Simulation summary

Ba3WO6 in Fm-3m (at 15 GPa) was studied in HSE06, where its theoretical direct gap Eg,dir equals 4.050 eV and its hole effective mass mh* harmonically averaged over directions equals 0.653 m_0.